First-principles data

transition-state theory on r²SCAN+rVV10 (no better than guessing on published processes) predicts that the initial uptake of HfCl4 after the inhibitor butanethiol (100 Pa; a full layer wherever it stays) on pristine TiC(100) against an amorphous SiO2 surface carrying 4.1 OH groups per nm² (precursor at 10 Pa) (remark: this method missed its lab check on sticking probabilities; first steps on ideal surfaces, not a film's selectivity; one patch of a glass that a learned potential made; the slab has a lower form; this approach missed its lab check on selectivity) has a log₁₀ of the uptake selectivity ratio, TiC(100) over SiO2, at 150 °C of 0.0, a log₁₀ of the uptake selectivity ratio, TiC(100) over SiO2, at 250 °C of 0.0 and a log₁₀ of the uptake selectivity ratio, TiC(100) over SiO2, at 350 °C of 0.0.